DFT results

crystal	system	functional	remark	⟨Be–X⟩ bond length [Å]	shortest Be bond length [Å]	effective coordination number of Be	largest beryllium shift from the ideal position [Å]	⟨Sr–X⟩ bond length [Å]	shortest Sr bond length [Å]
rocksalt SrO with 2 Sr replaced by Be in a supercell of 16 formula units	single SQS, zero stress, space group P-1	r2SCAN+rVV10	not checked against measurements	1.600	1.582	3	1.30	2.540	2.351